monoclinic gallium oxide, nearest-neighbor Ge_Ga–O_i pair, charge +1, at a 6-fold site of Ga and a 3-fold site of O, C1 symmetry by RPBE at r2SCAN's lattice → bond length O-O (at the defect) 1.435 Å
ordered Hf0.5Zr0.5O2 in Pc, #7, nearest-neighbor W_Hf–O_i pair, polar orthorhombic phase, Hf and Zr in alternate (001) planes, charge +2, at a 3-fold site of O, C1 symmetry by PBEsol at r2SCAN's lattice → bond length O-O (at the defect) 1.433 Å
monoclinic zirconia, nearest-neighbor Si_Zr–O_i pair, charge +1, at a 3-fold site of O, C1 symmetry by HSE06 at r2SCAN's lattice → bond length O-O (at the defect) 1.307 Å, mean distance from Si to 2 O neighbours (for the defect's Si) 1.756 Å